We ran HSE06 on r²SCAN geometries on an In atom (with a share of the trapped electrons; neighbours O at 2.10, 2.19, 2.19 and 2.20 Å; nearest metal In at 2.80 Å; 3.04 Å from the defect) at interstitial H (charge -1; as a hydroxyl; nearest metals Zn at 2.5 Å, In at 2.7 Å, Ga at 2.9 Å, In at 3.0 Å and In at 3.0 Å) in non-crystalline InGaZnO4 formed by cooling at 270 kelvin per picosecond (remark: such values missed their lab check, which had only other elements; a learned potential made the glass; it may ionize in a larger cell; metals trap two of the electrons, and in HSE06 such forms are almost never as stable as charge +1) and found that its ¹¹⁵In quadrupole coupling C_Q (eQV_zz/h) is 274 MHz and its η (EFG) is 0.73.